1. Mo2PtAg [Pmm2, orthorhombic]: TPSS DOS near E_F (about ±0.4 eV) 0.656 states/eV per atom
2. indium monotelluride (InTe), 2D slab, bilayer, parallel stacking, Te above a hollow site: r²SCAN+D3(BJ) (remark: doubtful) VBM depth below vacuum 5.22 eV